DFT results

Ta2VFeCo2 (space group C2/m) / r²SCAN-L (remark: doubtful: it includes the strain energy of another functional's geometry) / alloy formation enthalpy from the R-3m parent compounds Ta2VFe3 and Ta2VCo3 19.29 meV per atom